First-principles data

Pr3Ni4Si4 in Immm by revTPSS -> density 6.64 g/cm³, states at Fermi level 0.81 per eV per atom
Zr2ZnC in P63/mmc by r²SCAN -> density 6.31 g/cm³, energy above competing phases 117 meV/atom, cohesive energy 5.69 eV/atom, states at Fermi level 0.70 per eV per atom